DFT results

Crystal & Symmetry & System & Method & Remark & Result \\
\hline
amorphous Si2N2O with 1.7 NH2, 3.4 OH and 3.4 NH per nm² & - & C atom (in C5HF6O2, which has no bond to the surface; bonded to H and 2 C) of reacted hexafluoroacetylacetone (enol) (split into C5HF6O2 (with no bond to the surface) and H (on N)), adsorbate coverage of 0.85 per nm² & r2SCAN on r2SCAN+rVV10 geometries & one small patch, and a learned potential made the glass; the surface is metastable, as it has a lower form; other products may be lower & ground-state QTAIM charge of C 0.06 e; QTAIM charge of C in the presence of the core hole, including the hole's charge -1.23 e; adsorbate Bader electron gain in the core-hole state (overstates charge transfer) 0.08 \\
am-In$_2$O$_3$ & - & O atom (bonded to 3 In; to 4 In without the defect; 1.99 Å from the defect) at an O vacancy (charge +2; the missing O was bonded to 4 In; nearest metals In at 2.0 Å, In at 2.4 Å, In at 2.5 Å, In at 2.7 Å and In at 3.2 Å) & HSE06 on r2SCAN geometries & such values missed their lab check; a learned potential made the glass; includes a lasting rearrangement of the glass & C_Q(¹⁷O) 5.12 MHz \\
Pt(111), with a quarter layer of O in fcc hollows (2×2) & - & reaction Ru(dmbd)(CO)3 → C9H9O3Ru* + H* (dissociative adsorption; dmbd = 2,3-dimethylbutadiene), 1.07 nm² cell & r2SCAN+rVV10 & its electronic state is in doubt & ZPE(TS) − ZPE(adsorbed state) -0.19 eV; ZPE correction to the transition state energy, referenced to the separated reactants -0.19 eV; zero-point vibrational energy (ZPVE) correction to the reaction energy of the product relative to the separated reactants -0.14 eV \\
dipolar dissociation (DD) channel e⁻ + BiF$_5$ → F⁻ + [BiF$_4$]⁺ + e⁻ (gas phase) & - & - & PBE0-D3(BJ)//ωB97X-D3(BJ) & not checked against measurements & 0 K thermochemical threshold energy 10.50 eV \\
Ru(0001), with a full layer of H in fcc hollows & - & Al atom (in C4H10AlO; bonded to O and C, and to 2 Ru of the surface) of reacted AlMe2(OiPr) (split into C4H10AlO (on Ru) and CH4 (with H from the slab, with no bond to the surface)), coverage 0.99 per nm² & PBEsol ΔSCF on r2SCAN+rVV10 geometries & not checked against measurements; other products may be lower & core-level Al 2p3/2 binding-energy shift (relative to Al bonded to O and 2 C in gaseous AlMe2(OiPr), after adding the adsorbate-free surface's work function) -1.83 eV \\
Mo(110) slab with a p(2×1) array of O adatoms in threefold-coordinated hollows (½ monolayer) & - & surface Mo atom (bonded to 2 O and 10 Mo, and to N of the adsorbate; 1.1 Å below the adsorbate-free surface's top heavy atom) beside the adsorbed product of the step N2H4 → NHNH2* + H* (N2H4 dissociates at a bond to H), adsorbate coverage of 0.89 per nm² & PBEsol ΔSCF on r2SCAN+rVV10 geometries & the product may have lower forms & Mo 3d5/2 XPS peak position on a Fermi-referenced binding-energy scale calibrated with one measured line 228.29 eV; Mo 3d5/2 relative binding energy (substrate line set to zero) 0.39 eV \\
the gas-phase oxidative addition CoCp(CO) + NH3 → CoH(NH2)Cp(CO) & - & - & transition-state theory with Eckart tunneling on CCSD(T)//ωB97X-D3(BJ) & the same calculation in ωB97M-V missed its lab check on rates; needs a change of spin, so may be far slower; may be far slower at low pressure; its basis overbinds saddles with such heavy atoms, so the barrier is probably too low & decadic logarithm of the infinite-pressure rate coefficient in cm³ s⁻¹ molecule⁻¹ for the singlet route at 100 °C -20.1; decadic logarithm of the infinite-pressure rate coefficient in cm³ s⁻¹ molecule⁻¹ for the singlet route at 200 °C -18.9; decadic logarithm of the infinite-pressure rate coefficient in cm³ s⁻¹ molecule⁻¹ for the singlet route at 300 °C -18.0; decadic logarithm of the infinite-pressure rate coefficient in cm³ s⁻¹ molecule⁻¹ for the singlet route at 400 °C -17.4 \\
diamond cubic silicon & - & $\mathrm{As_{i}}$ center, defect charge +1, carrier-phonon scattering not included & HSE06 (partly with r2SCAN force constants) + T-matrix and Boltzmann transport & the same calculation in r2SCAN missed its lab check on dopants that give free carriers; from a small supercell, whose images affect the defect strongly & n$_{defect}$ for a 10% reduction in κ$_L$ at room temperature 2.1e+18 cm^-3; n$_{defect}$ for a 50% reduction in κ$_L$ at room temperature 4.3e+19 cm^-3 \\
amorphous InGaZnO_x (In/Ga/Zn molar ratio 3/1/2) & - & hydroxyl's O at an O vacancy holding two H (charge +2) & HSE06 ΔSCF on r2SCAN geometries & a learned potential made the glass; some sites include a lasting rearrangement of the glass & O 1s binding energy shift scatter (1σ, 5 sites) 0.41 eV \\
gas-phase dissociative electron attachment e⁻ + Hdmap → (CH3)2NCH2CHCH3⁻ + OH & - & parent molecule: 1-dimethylamino-2-propanol & CCSD(T)//ωB97X-D3(BJ) & not checked against measurements & 0 K thermochemical threshold energy 4.02 eV \\
gaseous MoCl4(NCMe) & - & name: (acetonitrile)tetrachloromolybdenum & binary-encounter-Bethe (BEB) theory on Hartree-Fock orbitals with an ωB97M-V threshold & not checked against measurements; Hartree-Fock's electronic state may differ from DFT's & Maxwellian EII rate coefficient at kT_e = 2 eV 5.6e-16 m³/s; Maxwellian EII rate coefficient at kT_e = 3 eV 4.4e-15 m³/s; Maxwellian EII rate coefficient at kT_e = 5 eV 2.9e-14 m³/s; Maxwellian EII rate coefficient at kT_e = 10 eV 1.5e-13 m³/s \\
monoclinic hafnium tritelluride & P2$_1$/m & r2SCAN cell and atomic positions, with c > a > b & r²SCAN & without dispersion, so weakly bound layers or chains may lie too far apart & v$_F$ (Fermi-surface average) 6.48 ×10⁵ m/s \\
ScAg2 & I4/mmm & - & r2SCAN + Boltzmann transport with electron-phonon scattering & this method missed its lab check & electron-phonon resistivity at 295 K along [100] 8.81 μΩ·cm; ρ$_{ph}$ along the c axis at 295 K 9.61 μΩ·cm; electron-phonon resistivity ρ$_e$-ph at 295 K (inverse of the orientationally averaged conductivity) 9.07 μΩ·cm; electron mean free path λ at 295 K, from the ρλ product and the phonon-limited resistivity 18.1 nm \\
amorphous InGaZnO_x (In/Ga/Zn molar ratio 1/1/2) & - & In atom (with a share of the trapped electrons; neighbours O at 2.13, 2.15, 2.19 and 2.31 Å; nearest metal Zn at 2.72 Å; 4.12 Å from the defect) at interstitial H (charge -1; as a hydroxyl; nearest metals Zn at 2.5 Å, In at 2.6 Å, Zn at 2.6 Å, Zn at 2.9 Å and Zn at 3.0 Å) & HSE06 ΔSCF on r2SCAN geometries & not checked against measurements; a learned potential made the glass; it may ionize in a larger cell; metals trap two of the electrons, and in HSE06 such forms are almost never as stable as charge +1; includes a lasting rearrangement of the glass; without the cell's charged background, about 0.2 eV higher per unit of positive charge & E$_B$(In 3d) − ⟨E$_B$(In 3d, defect-free film)⟩ -0.76 eV \\
bare Rh(111) slab & - & C atom (in C10H10Co2O4; bonded to C and 2 Co, and to 3 Rh of the surface) of reacted dicobalt hexacarbonyl tert-butylacetylene (split into C10H10Co2O4 (on Rh) and 2 × CO (on Rh)), adsorbate coverage of 1.01 per nm² & r2SCAN on r2SCAN+rVV10 geometries & other products may be lower & ground-state QTAIM charge of C -0.49 e; QTAIM charge of C in the presence of the core hole, including the hole's charge -1.12 e; adsorbate Bader electron gain in the core-hole state (overstates charge transfer) 1.17 \\
SiH$_2$N(C(CH$_3$)(NCH(CH$_3$)$_2$))(CH(CH$_3$)$_2$)* on Co/Si-terminated CoSi$_2$(110) & - & - & optB88-vdW//rev-vdW-DF2 & the same calculation in rev-vdW-DF2 missed its lab check & E$_f$ (vs. CH$_4$(g), NH$_3$(g), SiH$_4$(g), H$_2$(g)) 4.41 eV \\
melt-quenched amorphous InGaZnO$_4$ (quench rate 270 K/ps) & - & Ga atom (bonded to 4 O; 3.66 Å from the defect) at an O vacancy (charge 0; the missing O was bonded to 1 In, 1 Ga and 2 Zn; nearest metals In at 1.6 Å, Zn at 1.8 Å, Ga at 2.3 Å, Zn at 2.8 Å and Ga at 3.4 Å) & r²SCAN & not checked against measurements; a learned potential made the glass; with the core hole its sign may differ & initial-state ΔBE(Ga 1s) vs. the Ga mean in the defect-free film -0.17 eV; defect-induced initial-state shift in the Ga 1s binding energy of the same atom -0.05 eV \\
SiO$_2$ (amorphous, densified) & - & reaction Si-O + H2O → Si-OH + H-O of one molecule with one Si-O bond, single 1.62 Å bond picked for low TS energy, attacked Si 4-fold coordinated by O, leaving O 2-fold coordinated by Si, bond angle at that O 138° & r2SCAN+rVV10 & the glass is a bond-switching model & zero-point energy correction to the pre-reaction complex energy (relative to the free gas and the empty glass) 0.14 eV; zero-point correction to E$_{TS}$, with the free gas and the empty glass as reference 0.01 eV; reaction-energy zero-point correction ΔZPE (free gas and pristine glass as reference) 0.12 eV \\
the gas-phase dissociative electron attachment e⁻ + GaEtCl2 → GaEtCl + Cl⁻ & - & - & B2GP-PLYP-D3(BJ)//ωB97X-D3(BJ) & not checked against measurements & 0 K thermochemical threshold energy 0.83 eV \\
amorphous HfO$_2$ surface with an OH density of 6.7 nm⁻² & - & reaction [C6H5N]H* + HfCp(NMe2)3 → [C6H5N]Hf(C5H5)(NMe2)2* + HNMe2 (HfCp(NMe2)3 = (cyclopentadienyl)tris(dimethylamido)hafnium) at a full inhibitor layer of aniline (bound by aniline + OH* → C6H6N* + H2O; 4.2 per nm²), less one molecule per cell,, 1.19 nm² supercell, gas pressure 10 Pa & transition-state theory on r2SCAN+rVV10 & not checked against measurements; an unconfirmed saddle; one patch of a glass that a learned potential made; the separated products may be too high; with estimated vibrations & log10 of the net rate per site in s⁻¹ at 150 °C, for this reaction in the absence of competing ones -18.0; log10 of the net rate per site in s⁻¹ at 250 °C, for this reaction in the absence of competing ones -16.0; log10 of the net rate per site in s⁻¹ at 350 °C, for this reaction in the absence of competing ones -14.6 \\
P in place of one Si atom 3.2 Å below the Si-terminated Mo3Si(110) surface & - & - & BEEF-vdW on rescaled rev-vdW-DF2 geometries & the same calculation in rev-vdW-DF2 missed its lab check on pure metals & ΔE$_{sub}$ (P from PH$_3$(g) − 3/2 H$_2$(g), Si to Si(s)) 0.40 eV \\
reaction Al(Me-amd)(CH3)* → Al(Me-amd)* + CH3* on Al-terminated θ-CuAl2(001) precovered with 8.2 N per nm² & - & 1.46 nm² cell, Me-amd: N,N'-dimethylacetamidinate & r2SCAN+rVV10//rev-vdW-DF2 & this method puts whole depositions too far uphill; the surface itself rearranges; the search may have missed a lower arrangement of the layer; may include a further rebuilding of the surface & reaction energy relative to isolated adsorbed species, without coadsorbate interactions 1.19 eV \\
4H-SiC & P63mc & interstitial O next to interstitial O, 4H polytype, charge -2, atom: Si with 2 O at 1.63 to 1.77 Å and 3 C at 1.88 to 2.00 Å, 1.6 Å from the defect & r²SCAN & - & Si Bader charge q (ground state) 2.89 e; defect-induced change in the Bader charge on silicon 0.16 e \\
2H-MoTe2 & P63/mmc & P on Te's site, with the pure elements as reservoirs & r2SCAN+rVV10 with HSE06 band edges & not checked against measurements & defect formation energy with E$_F$ halfway between the VBM and CBM 0.51 eV; most stable charge state with the Fermi level at midgap -1 e \\
Mo(N(CH3)2) adsorbed on Si-terminated hexagonal MoSi2(10-11) & - & - & optB88-vdW//rev-vdW-DF2 & the same calculation in rev-vdW-DF2 missed its lab check & ΔE$_f$ [Mo(s), CH$_4$(g), NH$_3$(g), H$_2$(g) reference] 1.33 eV \\
Cu(111) (clean surface) & - & reaction SiMe2(nOct)(NMe2) → SiMe2(nOct)* + NMe2* (SiMe2(nOct)(NMe2) = (dimethylamino)dimethyl(octyl)silane), 1.48 nm² surface unit cell & rev-vdW-DF2//r2SCAN+rVV10 & not checked against measurements & reaction energy from the separated reactants to the adsorbed products -0.64 eV \\
gaseous Ta(NtBu)H3 & - & name: (tert-butylimido)trihydridotantalum & ωB97X-D3(BJ) & - & stockholder (Hirshfeld) charge on Ta 0.63 e; sum of Hirshfeld atomic charges over the N-t-Bu ligand -0.17 e; Hirshfeld charge on each terminal H atom bonded to the central Ta -0.15 e \\
neutral Cd atom interacting with a neutral Os atom in vacuum & - & classical trajectories on the repulsive branch of the lowest potential curve found, at the stated c.m. energy & scalar-relativistic CCSD(T) & not checked against measurements & cross section for momentum transfer at an energy of 100 eV 5.48 Å²; cross section for momentum transfer at an energy of 300 eV 3.54 Å² \\
the gas-phase dissociative ionization e⁻ + AsBr3 → AsBr2⁺ + Br + 2 e⁻ & - & - & r2SCAN-D4//ωB97X-D3(BJ) & not checked against measurements & 0 K thermochemical threshold energy 10.98 eV \\
W(CO)$_2$(NO)(g) dissociating to W(CO)$_2$(g) and NO(g) & - & - & B2GP-PLYP-D3(BJ)//ωB97X-D3(BJ) & not checked against measurements; spin-contaminated & bond dissociation energy at 0 K 3.48 eV \\
gas-phase ion-pair formation e⁻ + Hacac → CH3C(OH)CHCO⁺ + CH3⁻ + e⁻ & - & parent molecule: acetylacetone (enol) & CCSD(T)//ωB97X-D3(BJ) & not checked against measurements & 0 K thermochemical threshold energy 10.00 eV \\
gas-phase reaction WCl5(AsH3) → WCl5 + AsH3 & - & - & PBE0-D3(BJ) & - & d$_{reactant}$(W-As), leaving ligand 2.687 angstrom; cumulative Wiberg-Mayer bond order of the leaving ligand to the remaining fragment 0.46; reciprocal of the compliance constant of the bond that breaks 87 N/m; total Bader charge of the departing ligand in the reactant complex 0.23 e; D$_e$ (frozen fragment geometries) 116 kJ mol⁻¹ \\